First-principles data

CaGa3N3 [P3m1] by r²SCAN → net magnetic moment μ 0.00 μB/atom